{"formula": "Ga2AlBAs4", "sg": "P-42m", "case": "neutral B-on-As antisite, 64-atom cell", "xc": "r2SCAN", "mean outward NN displacement Δr around the defect [Å]": -0.287, "maximum host-atom displacement [Å]": 0.338}
{"formula": "Y5InAl4", "sg": "P4/mmm", "case": "(110) surface, 10.1 Å film", "xc": "LDA", "remark": "doubtful: it includes the strain energy of another functional's geometry", "specific surface energy [J/m^2]": 1.30}
{"formula": "AgTlRhF₆", "sg": "P312", "xc": "r2SCAN", "electronic density of states near the Fermi level (within about 0.4 eV) [states/eV per atom]": 0.590, "spin polarization ratio near the Fermi energy [%]": -54.81, "largest local magnetic moment (spin contribution) [μ_B]": 0.452}
{"formula": "infinite-layer CaCuO₂", "xc": "MACE-MPA-0 (machine-learned potential)", "average volume per atom [Å3/atom]": 12.1}
{"formula": "Y₃CoAl₃Sn₂", "sg": "P6̄2m", "case": "(101̄0) face, 18.6 Å thick", "xc": "HSE06", "remark": "doubtful: it includes the strain energy of another functional's geometry", "specific surface energy [J/m^2]": 1.09}
{"formula": "Sc3NiAu2", "sg": "P-3m1", "xc": "HSE06", "calculated E_g [eV]": 0.00}
{"formula": "Mn₃Ir", "sg": "Fm3̄m", "xc": "r2SCAN", "net magnetization [μB per atom]": 3.02}
{"formula": "FeNi6Ag", "sg": "P4/mmm", "case": "Al substituting for Fe, 1 in 4", "xc": "r2SCAN", "electronic density of states near the Fermi level (within about 0.4 eV) [states/eV per atom]": 0.807, "spin polarization ratio near the Fermi energy [%]": -61.74, "total magnetization of the cell [μ_B]": 23.07, "largest local magnetic moment (spin contribution) [μ_B]": 3.082}
{"formula": "Rb₂NbO₃F", "sg": "I4mm", "case": "(100) face, 8.0 Å thick", "xc": "LDA", "ionization potential [eV]": 4.42}
{"formula": "HfNiP", "sg": "Pnma", "case": "(010) surface, 3.7 Å film", "xc": "TM", "remark": "doubtful: it includes the strain energy of another functional's geometry", "specific surface energy [J/m^2]": 2.50}
{"formula": "VWRu", "case": "(100) slab, roughly 8 Å in thickness, outermost Ru sites occupied by Ni", "xc": "r2SCAN", "electronic density of states near the Fermi level (within about 0.2 eV) [states/eV per atom]": 0.925}
{"formula": "Ru₂Cl₅Br", "sg": "Amm2", "case": "Te_Cl (site 1 of 3), 1 in every 20 substituted", "xc": "BEEF-vdW", "remark": "doubtful: it includes the strain energy of another functional's geometry", "substitutional energy [eV]": 1.01}
{"formula": "Ti2Pd2Sn", "sg": "R-3m", "case": "(0001) surface, 4.7 Å film", "xc": "vdW-DF", "remark": "doubtful: it includes the strain energy of another functional's geometry", "specific surface energy [J/m^2]": 1.56}
{"formula": "Ti₂RhPtCu₂Al₂", "sg": "P4̄m2", "case": "neutral V_Pt, 32-atom simulation cell", "xc": "AM05", "electronic density of states near the Fermi level (within about 0.4 eV) [states/eV per atom]": 0.631}
{"formula": "NaMnO4", "sg": "P21/c", "case": "Re substituting for Mn, 1 in 4", "xc": "r2SCAN", "substitutional energy [eV]": -2.88}
{"formula": "NiCu₃Al₆", "sg": "P3m1", "case": "(112̄0) face, 8.2 Å thick", "xc": "r2SCAN", "work function Φ [eV]": 4.74}